- tetragonal Ta-Nb-W compound Ta5Nb4W (P4/mmm, no. 123): DFT (r2SCAN) ⟨V_Bader⟩(Ta) 17.9 Å3, ⟨V_Bader⟩(Nb) 17.1 Å3, ⟨V_Bader⟩(W) 19.6 Å3
- MgIn2Ga4 (Cmmm): DFT (r2SCAN) ⟨V_Bader⟩(Mg) 6.5 Å3, ⟨V_Bader⟩(In) 25.0 Å3, ⟨V_Bader⟩(Ga) 21.7 Å3
- hexagonal Cu-Hf-Sn compound Cu2HfSn (P63/mmc, no. 194): DFT (r2SCAN) ⟨V_Bader⟩(Cu) 14.9 Å3, ⟨V_Bader⟩(Hf) 14.8 Å3, ⟨V_Bader⟩(Sn) 21.7 Å3
- monoclinic rubidium barium protactinium sulfide (Rb3Ba2PaS6) (C2/m, no. 12): r2SCAN+rVV10 ⟨V_Bader⟩(Rb) 29.5 Å3, ⟨V_Bader⟩(Ba) 27.7 Å3, ⟨V_Bader⟩(Pa) 19.1 Å3, ⟨V_Bader⟩(S) 36.3 Å3
- tetragonal thallium praseodymium molybdenum oxide (TlPrMo2O8) (P4/nnc, no. 126): DFT (r2SCAN) ⟨V_Bader⟩(Tl) 29.6 Å3, ⟨V_Bader⟩(Pr) 16.8 Å3, ⟨V_Bader⟩(Mo) 10.7 Å3, ⟨V_Bader⟩(O) 15.5 Å3
- monoclinic barium aluminum sulfide (Ba2Al2S5) (C2/c, no. 15): r2SCAN+rVV10 ⟨V_Bader⟩(Ba) 26.9 Å3, ⟨V_Bader⟩(Al) 5.0 Å3, ⟨V_Bader⟩(S) 33.3 Å3
- covellite CuS (P63/mmc): DFT (r2SCAN) ⟨V_Bader⟩(Cu) 13.2 Å3, ⟨V_Bader⟩(S) 20.3 Å3
- monoclinic In-Ga-Bi compound In8Ga2Bi (C2/m, no. 12): DFT (r2SCAN) ⟨V_Bader⟩(In) 26.0 Å3, ⟨V_Bader⟩(Ga) 21.5 Å3, ⟨V_Bader⟩(Bi) 33.6 Å3
- tetragonal Ba-Pt-In compound BaPt4In4 (P42/nmc, no. 137): DFT (r2SCAN) ⟨V_Bader⟩(Ba) 27.2 Å3, ⟨V_Bader⟩(Pt) 25.9 Å3, ⟨V_Bader⟩(In) 18.6 Å3
- tetragonal Fe-Ni-Ru compound Fe4Ni15Ru (P4/mmm, no. 123): DFT (r2SCAN) ⟨V_Bader⟩(Fe) 10.2 Å3, ⟨V_Bader⟩(Ni) 11.0 Å3, ⟨V_Bader⟩(Ru) 14.1 Å3
- rhombohedral silver tin selenide (Ag4Sn2Se5) (R-3m, no. 166): r2SCAN+rVV10 ⟨V_Bader⟩(Ag) 22.1 Å3, ⟨V_Bader⟩(Sn) 22.2 Å3, ⟨V_Bader⟩(Se) 28.0 Å3
- Hf4ZrIn (C2/m): DFT (r2SCAN) ⟨V_Bader⟩(Hf) 21.9 Å3, ⟨V_Bader⟩(Zr) 19.7 Å3, ⟨V_Bader⟩(In) 25.8 Å3